Computed values

## monoclinic MnGe$_{2}$ [C2/m]
GGA-PBEsol results
average nearest-neighbor distance at the 11-coordinate Mn site: 2.607 Å

## trigonal BaAl$_{2}$Sn$_{2}$O$_{8}$ [P$\bar{3}$]
r²SCAN results
cell volume per atom: 17.4 Å³ per atom

## orthorhombic Ga$_{3}$AlPBi$_{3}$ [Pmm2]
WC results
remark: doubtful: it includes the strain energy of another functional's geometry
heat of formation: -0.02 eV per atom

## tetragonal Mo$_{2}$CrPdN [P4/mmm]
GGA-PBEsol results
heat of formation: -0.24 eV per atom

## body-centered cubic sodium
GGA-PBEsol results
crystallographic density D$_{x}$: 1.051 g cm⁻³
average distance from each atom to its closest neighbor: 3.613 Å
unit-cell edge length a: 4.172 Å
average nearest-neighbor distance at the 8-coordinate Na site: 3.613 Å
measured: density 0.97 g/cm³ (at STP), a = 4.225 Å

## monoclinic C$_{2}$H$_{12}$Ga$_{2}$N$_{2}$ [P2$_{1}$/c]
r2SCAN+D4+SOC results
remark: doubtful
hole effective mass (harmonic mean over directions): 2.359 m0

## Hf2SnS5Se [P3m1], -1.5% biaxial strain in the (0001) plane
HSE06+D3 results
unit-cell edge length a: 3.592 Å
lattice constant c: 18.41 Å
crystallographic density D$_{x}$: 5.769 g cm⁻³
average distance from each atom to its closest neighbor: 2.542 Å
smallest first-neighbour distance of selenium: 2.641 Å
longest Se–X distance (X = first-shell neighbor): 2.641 Å

## tetragonal TaAl [P4/mmm], using the TaRu cell parameters
r²SCAN results
average distance from each atom to its closest neighbor: 2.743 Å
average nearest-neighbor distance at the 14-coordinate Al site: 2.924 Å